Simulation summary

IrGe2 (P2/m, #10) by DFT-r2SCAN => bulk modulus 156 GPa
Ag3Mg2La3LiAs6 (P31m, #157) by DFT-PBEsol => bulk modulus 69 GPa
Ba2Sc8Ir5Cu3 (I4/mmm) by DFT-PBEsol => formation energy -0.62 eV per atom
Al2MgO4 spinel (Fd-3m, #227), (100) slab by r2SCAN+rVV10 (remark: may be polar) => surface energy 2.65 J/m² [experiment: Al2MgO4 (spinel, Fd-3m): mean surface energy = 1.8 J/m² (surface enthalpy, average over faces, derived indirectly, oxide melt solution calorimetry)]
BiRa3I3 (Pm-3m, #221) by r2SCAN+rVV10 => formation energy -1.68 eV per atom
ordered Rb0.5Li0.5Sn (P-1, #2) by r2SCAN+rVV10 => theoretical least direct gap 0.65 eV
Bi12Au12Ba11 (P6_322, #182) by DFT-r2SCAN => density 8.90 g/cm³, cohesive energy 3.45 eV/atom, states at Fermi level 0.10 per eV per atom
Ba2FeCu3As4 (P42/mcm) by DFT-r2SCAN => surface energy of the lowest termination of the easiest face 0.58 J/m², work function of the lowest termination of the easiest face 2.52 eV